First-principles data

## T-phase (P42/nmc) HfO2 (112) film with 8 layers of metal ions and vacuum on both sides, planes indexed using lattice constants 3.6, 3.6, 5.2 Å, after adsorption of 2 H2O on each face of the 36 Å² cell
LDA on r2SCAN+rVV10 geometries results
remark: not checked against measurements; it may have no barrier to the lower form; only metastable
total energy referenced to the bulk monoclinic (P21/c) crystal and isolated H2O molecules at T = 0 K: 127.8 meV per cation

## a free-standing (210) film of 8 cation layers cut from antipolar orthorhombic (Pbca) ZrO2, indexed on a 10.1 × 5.3 × 5.1 Å cell, with 3 H2O taken up on each face per 74 Å² cell
one-shot HSE06 on r2SCAN+rVV10 orbitals and geometries results
remark: not checked against measurements
total energy referenced to the bulk monoclinic (P21/c) crystal and isolated H2O molecules at T = 0 K: 178.9 meV per cation
parent-crystal ΔE vs. bulk monoclinic (P21/c): 54.5 meV per cation